Simulation summary

When chalcopyrite SnCdAs<sub>2</sub> in I-42d (ε<sub>biax</sub> = -1.5% in the (100) plane) is calculated with r²SCAN+rVV10, the calculated energy gap is 0.00 eV. As measured, unstrained SnCdAs2 (chalcopyrite, I-42d) has a band gap of 0.26 eV (298 K). We ran r2SCAN meta-GGA on AlB4N5 in R3m (+0.5% biaxial strain in the (0001) plane) and found that its calculated energy gap is 3.56 eV. When ScIn2AlN4 in Cmmm (at 6 GPa) is calculated with mBJ, the calculated energy gap is 2.11 eV. We ran DFT-LDA on MgAs2 in Pna21 and found that its calculated energy gap is 1.01 eV. We ran OFR2 on NbO-type WN (ε<sub>biax</sub> = +1% in the (001) plane) and found that its calculated energy gap is 0.00 eV. When HfMoTi2N4 in Pmmm is calculated with HSE06 hybrid DFT, the calculated energy gap is 0.00 eV. We ran HSE06 hybrid DFT on SrGa4O7 in C2/c (+1.5% uniaxial strain along [010]) and found that its calculated energy gap is 4.32 eV. When Sn<sub>9</sub>C in R3m is calculated with DFT (PBEsol), the calculated energy gap is 0.00 eV.